Simulation summary

Q: What does r2SCAN give for the (100) facet of tetragonal Ti3Ru5B2 (space group No. 127)?
A: The E_surf is 2.59 J m⁻².

Task: estimate the r2SCAN+rVV10 result for rhombohedral Pt3AuSb8 (space group No. 148).
Answer: shear modulus of elasticity 57 GPa and Young's modulus 146 GPa

Q: What does HSEsol give for PbLu15W7TcO48 (space group P1)?
A: The theoretical VBM–CBM gap is 1.90 eV.

Q: What does the study of doping limits (r2SCAN+rVV10, against HSE06's band edges) give for trigonal ordered In0.9375Ga0.0625N (space group No. 156)?
A: The n-type dopability limit below the conduction-band minimum (CBM) is -2.56 eV and the p-type doping limit relative to the valence band maximum is 0.20 eV.